Calculated properties

- Zr2ScKO6 [Pmm2, orthorhombic]: SevenNet-0 (machine-learned potential) Voigt–Reuss–Hill shear modulus 23.22 GPa, VRH Young's modulus 64.89 GPa
- YH2Cl [P6/mmm]: DFT-PBE Voigt–Reuss–Hill shear modulus 23.94 GPa, VRH Young's modulus 62.86 GPa, C11 114.4 GPa, C12 31.08 GPa, C13 1.68 GPa
- Sn2SbAuS5 [P3m1, trigonal]: PET-OMAD-S (machine-learned potential) Voigt–Reuss–Hill shear modulus 6.80 GPa, VRH Young's modulus 18.89 GPa, C11 55.56 GPa, C12 43.44 GPa, C13 14.11 GPa, C33 29.96 GPa
- TiHfSr2O6 [Amm2, orthorhombic]: MACE-MPA-0+D3(BJ) (machine-learned potential) Voigt–Reuss–Hill shear modulus 86.85 GPa, VRH Young's modulus 217.6 GPa, ν (Hill average) 0.253, polycrystalline longitudinal sound velocity 6.464 km s⁻¹, transverse sound velocity v_t of the polycrystalline aggregate 3.719 km s⁻¹, elastic Debye temperature θ_D 520.8 K
- Bi4Te2Se [R-3m]: GFN1-xTB (tight binding) Voigt–Reuss–Hill shear modulus 29.44 GPa, VRH Young's modulus 78.19 GPa, C11 119.7 GPa, C12 40.78 GPa, C13 68.57 GPa, C33 87.43 GPa
- WTaCN [Cm, monoclinic]: PET-OMAD-S (machine-learned potential) Voigt–Reuss–Hill shear modulus 231.3 GPa, VRH Young's modulus 567.2 GPa, ν (Hill average) 0.226, polycrystalline longitudinal sound velocity 6.508 km s⁻¹, transverse sound velocity v_t of the polycrystalline aggregate 3.872 km s⁻¹, elastic Debye temperature θ_D 582.6 K
- In3Ga2P3As2 [Imm2, orthorhombic]: PET-MAD-S 1.6 (machine-learned potential) Voigt–Reuss–Hill shear modulus 35.18 GPa, VRH Young's modulus 89.18 GPa
- Cd3CS [Pmmm]: SevenNet-l3i5 (machine-learned potential) Voigt–Reuss–Hill shear modulus 10.98 GPa, VRH Young's modulus 30.92 GPa, ν (Hill average) 0.407, polycrystalline longitudinal sound velocity 3.436 km s⁻¹, transverse sound velocity v_t of the polycrystalline aggregate 1.359 km s⁻¹, elastic Debye temperature θ_D 165.4 K
- HgCd4Se5 [I-4, tetragonal]: DFT-PBE Voigt–Reuss–Hill shear modulus 13.89 GPa, VRH Young's modulus 37.83 GPa, C11 60.81 GPa, C12 36.24 GPa, C13 40.26 GPa
- LaN (lanthanum nitride) [P63mc, hexagonal], on the lattice of AcN: DFT-r2SCAN Voigt–Reuss–Hill shear modulus 24.37 GPa, VRH Young's modulus 63.55 GPa, C11 84.57 GPa, C12 44.99 GPa, C13 42.23 GPa
- Rh3PrC2 [P6/mmm, hexagonal]: PET-OMat-S (machine-learned potential) Voigt–Reuss–Hill shear modulus 87.69 GPa, VRH Young's modulus 231.2 GPa, C11 331.9 GPa, C12 128.2 GPa, C13 165.0 GPa, C33 327.2 GPa
- Ga2InAs2Sb [Imm2, orthorhombic]: DFT-PBEsol (remark: doubtful) Voigt–Reuss–Hill shear modulus 31.92 GPa, VRH Young's modulus 80.76 GPa, ν (Hill average) 0.265, Vickers hardness (empirical model) 4.820 GPa, polycrystalline longitudinal sound velocity 4.247 km s⁻¹, transverse sound velocity v_t of the polycrystalline aggregate 2.401 km s⁻¹
- Hf2N2O [Cmc21, orthorhombic]: DFT-PBEsol Voigt–Reuss–Hill shear modulus 21.29 GPa, VRH Young's modulus 59.02 GPa, ν (Hill average) 0.386, polycrystalline longitudinal sound velocity 4.140 km s⁻¹, transverse sound velocity v_t of the polycrystalline aggregate 1.782 km s⁻¹
- NbZn2 [Fd-3m]: MACE-MPA-0 (machine-learned potential) Voigt–Reuss–Hill shear modulus 71.20 GPa, VRH Young's modulus 184.1 GPa, C11 254.0 GPa, C12 95.18 GPa, C44 66.19 GPa, ν (Hill average) 0.293
- zinc-blende SiGe: PET-OMAD-S (machine-learned potential) Voigt–Reuss–Hill shear modulus 46.44 GPa, VRH Young's modulus 115.9 GPa, C11 120.8 GPa, C12 54.38 GPa, C44 58.12 GPa
- rhombohedral bismuth selenide [R-3m, rhombohedral]: PET-OMat-S+D3(BJ) (machine-learned potential) Voigt–Reuss–Hill shear modulus 19.47 GPa, VRH Young's modulus 49.99 GPa, C11 77.44 GPa, C12 24.49 GPa, C13 25.61 GPa, C33 48.51 GPa; vs lab value: Bi2Se3 (R-3m): Young's modulus 70 GPa (360 nm film on c-plane sapphire, nanoindentation)